According to HSE, the (100) surface of CoGe2 (C2/m) (7.2 Å film) (remark: doubtful: it includes the strain energy of another functional's geometry) has a surface energy per unit area of 1.2 J m-2. According to GGA-PBEsol, the (010) HgMgS2 surface (Pmc2_1) (21.0 Å thick film) has a surface energy per unit area of 0.2 J m-2. According to GGA-PBEsol, the (100) CoPTe surface (Pca2_1) (8.7 Å thick film) has a surface energy per unit area of 1.0 J m-2. At the PET-OMat-S (machine-learned potential) level, the (010) Zn2Y3Si4 surface (C2/m) (8.1 Å thick film) shows a surface energy per unit area of 1.2 J m-2. According to GGA-PBEsol, the (100) surface of YInV2O8 (I-4m2) (7.0 Å film) has a surface energy per unit area of 0.5 J m-2. At the mBEEF level, the (11-20) IrKS2 surface (R-3m) (5.6 Å thick film) (remark: doubtful: it includes the strain energy of another functional's geometry) shows a surface energy per unit area of 0.9 J m-2. At the MACE-MPA-0 (machine-learned potential) level, the (110) NiMnN2 surface (I-42d) (9.0 Å thick film) shows a surface energy per unit area of 0.7 J m-2. At the HSE level, the (11-20) InSnRbCl6 surface (P312) (7.0 Å thick film) shows a surface energy per unit area of 0.0 J m-2. At the r²SCAN level, the (11-20) Cr4V3 surface (R3m) (4.0 Å thick film) shows a surface energy per unit area of 3.2 J m-2. At the MACE-MPA-0 (machine-learned potential) level, the (11-20) surface of Co3Cu2Al2 (R3m) (3.9 Å film) shows a surface energy per unit area of 1.6 J m-2. At the PET-MAD-S 1.6 (machine-learned potential) level, the (10-10) GaIr3Y2 surface (P6_3/mmc) (9.5 Å thick film) shows a surface energy per unit area of 2.0 J m-2. At the r2SCAN+SOC level, the (100) IrRuLaP2 surface (P4/nmm) (6.3 Å thick film) (remark: doubtful: it includes the strain energy of another functional's geometry) shows a surface energy per unit area of 1.5 J m-2. According to SevenNet-l3i5 (machine-learned potential), the (100) surface of Sr2CuO2ClI (I4mm) (5.9 Å film) has a surface energy per unit area of 0.7 J m-2. According to r²SCAN, the (11-20) surface of MgSc2Se (R-3m) (3.6 Å film) has a surface energy per unit area of 1.0 J m-2. According to GGA-PBEsol, the (101) surface of Hf3Zn2 (P4/mmm) (12.7 Å film) has a surface energy per unit area of 2.1 J m-2. According to PET-OMAD-S (machine-learned potential), the (110) surface of AgCu4 (P4/nmm) (7.6 Å film) has a surface energy per unit area of 1.6 J m-2. According to r2SCAN+SOC, the (100) Zn7Mg2Sr3 surface (C2/m) (14.0 Å thick film) (remark: doubtful: it includes the strain energy of another functional's geometry) has a surface energy per unit area of 0.7 J m-2. According to MACE-MPA-0 (machine-learned potential), the (010) surface of MnPdTe4 (C2/m) (4.0 Å film) has a surface energy per unit area of 0.3 J m-2. At the SCAN+rVV10 level, the (100) face of IST (In3SbTe2) (Immm) (8.6 Å thick film) (remark: doubtful: it includes the strain energy of another functional's geometry) shows a surface energy per unit area of 0.5 J m-2. At the PET-OMAD-S (machine-learned potential) level, the (010) TiZrTe3 surface (P2_1/m) (7.6 Å thick film) shows a surface energy per unit area of 0.8 J m-2. At the HSE level, the (10-10) Zn3Mg6Sr2 surface (P-62m) (22.1 Å thick film) (remark: doubtful: it includes the strain energy of another functional's geometry) shows a surface energy per unit area of 0.6 J m-2. According to HSE, the (010) surface of MgCd2Se3 (Imm2) (12.8 Å film) has a surface energy per unit area of 0.3 J m-2. According to GGA-PBEsol, the (001) Ni6PdFe2 surface (C2/m) (14.3 Å thick film) has a surface energy per unit area of 2.9 J m-2. At the mBEEF level, the (100) NbSe4 surface (P4/mcc) (17.6 Å thick film) (remark: doubtful: it includes the strain energy of another functional's geometry) shows a surface energy per unit area of 0.1 J m-2. According to r²SCAN, the (110) La3Ba surface (P4/mmm) (13.1 Å thick film) has a surface energy per unit area of 0.6 J m-2. At the DFT-LDA level, the (110) IrCs3H6 surface (Fm-3m) (9.5 Å thick film) (remark: doubtful: it includes the strain energy of another functional's geometry) shows a surface energy per unit area of 0.4 J m-2. At the DFT-LDA level, the (100) Zn2Ag2La surface (I4/mmm) (6.4 Å thick film) (remark: doubtful: it includes the strain energy of another functional's geometry) shows a surface energy per unit area of 1.1 J m-2. At the r²SCAN level, the (10-10) surface of ScNb2B6 (P6/mmm) (9.3 Å film) shows a surface energy per unit area of 3.7 J m-2. According to r²SCAN, the (11-20) TlKCl2 surface (R3m) (6.5 Å thick film) has a surface energy per unit area of 0.2 J m-2. At the GGA-PBEsol level, the (11-20) GaMo4GeC2 surface (P-6m2) (6.2 Å thick film) shows a surface energy per unit area of 2.5 J m-2. At the r²SCAN level, the (100) face of zirconium monosulfide (ZrS) (P4/nmm) (12.5 Å thick film) shows a surface energy per unit area of 1.3 J m-2. According to GGA-PBEsol, the (11-20) surface of LaTaSi3 (P63/mmc) (12.4 Å film) has a surface energy per unit area of 1.8 J m-2.